Simulation summary

crystal & theory & remark & perfect-crystal cleavage energy for the planes of the boundary [J/m2] \\
\hline
Σ9 (asymmetric tilt) (552)/($\bar{1}$$\bar{1}$2)[1$\bar{1}$0] grain boundary in bcc Ta & r2SCAN & not checked against measurements & 5.73 \\